Computed values

When a Zn atom (bonded to 4 O at 1.96 to 2.14 Å) in underdense amorphous InGaZnO4 of density 5.24 g/cm³ (defect-free, quenched sample 5) is calculated with r²SCAN with semicore states (remark: such values missed their lab check; a learned potential made the glass), the quadrupole coupling C_Q of ⁶⁷Zn is 19.6 MHz.